Computed values

Calculations on the (010) face of La₃NiSi₃ (Imm2) (8.7 Å slab) with hybrid DFT (HSE06) yield a work function φ of 3.19 eV.
Calculations on nitrogen substituting for sulfur (N_S) in a sheet of NiSeS (12.5% N substitution) with SCAN+rVV10 (remark: doubtful) yield a work function φ of 5.17 eV.
Calculations on the (010) face of Cu₂InSeS₂ (Cc) (17.4 Å slab) with hybrid DFT (HSE06) yield a work function φ of 6.04 eV.
With mBEEF, we obtain for a sheet of Ga4S3Te3 (Cm) (2 layers) (remark: doubtful) a work function φ of 5.14 eV.
With DFT (PBEsol), we obtain for the (112̄0) face of Nb₂Ru (P3̄m1) (4.5 Å slab) a work function φ of 4.37 eV.
Calculations on the (110) face of CaY₂Ru (P4/mmm) (9.6 Å slab) with DFT (r2SCAN) yield a work function φ of 3.12 eV.
With DFT-LDA, we obtain for the (100) face of Hf₂TaSi₂ (P4/mbm) (16.9 Å slab) a work function φ of 4.21 eV.
With DFT-LDA, we obtain for the (101) face of Ti₃Ru₂ (P4/mmm) (6.0 Å slab) a work function φ of 3.50 eV.
Calculations on the (101) face of Mn₄FeNi₅ (P4/mmm) (10.7 Å slab) with DFT (PBEsol) yield a work function φ of 4.14 eV.
Calculations on the (001) face of VNi₃ (Pmmn) (8.7 Å slab) with SOGGA yield a work function φ of 4.95 eV.
Calculations on the (110) face of Heusler MnCu₂In (8.6 Å slab) with DFT-LDA yield a work function φ of 4.63 eV.
Calculations on the (110) surface of PdNiIn2 (Fm-3m) (9.0 Å film) with DFT (r2SCAN) yield a work function φ of 4.54 eV.